Computed values

Calculations on substitutional sulfur on the oxygen site (site 1 of 4) in CaZn7O8 in No. 156 (6.25% S doping) with SCAN+rVV10 yield a calculated largest energy gap near the Fermi level of 1.208 eV and a calculated E_gap (HOMO-LUMO) of 1.208 eV.

With DD-r2SCANH, we obtain for a neutral strontium vacancy defect in BaSrNCl in No. 160 (supercell of 28 atoms) a calculated E_gap (HOMO-LUMO) of 1.354 eV, a total spin magnetic moment of the cell of 2 Bohr magnetons and a largest atomic spin magnetic moment of 0.671 Bohr magnetons.

With GGA-PBEsol, we obtain for a neutral silicon vacancy defect in Pd4Ni2Ge2Si in No. 38 (relative to the pure elements, supercell of 36 atoms) a defect formation energy of 3.63 eV.

With BEEF-vdW, we obtain for the ordered Cd0.5Zn0.5GeO3 (001) surface in No. 15 (10.6-Å-thick slab) an ionization potential of 7.07 eV.

Calculations on the CsMgInAs2 (010) surface in No. 12 (8.8-Å-thick slab) with GGA-PBEsol yield a conduction band minimum below the vacuum level of 3.11 eV.

With r2SCAN+rVV10+SOC, we obtain for substitutional lead on the molybdenum site (8-fold site) in Mo5Ge3C in No. 193 (substitution level 1/20) a density of electronic states g(E) within roughly 0.4 eV on either side of the Fermi level of 0.687 states/eV per atom.

Calculations on SrCdH4F8 in No. 22 with HSE06 yield a cell volume per atom of 11.6 Å³ per atom.

With r2SCAN+rVV10, we obtain for the NaTl2CrCl6 (10-10) surface in No. 164 (11.9-Å-thick slab) a conduction band minimum below the vacuum level of 3.98 eV.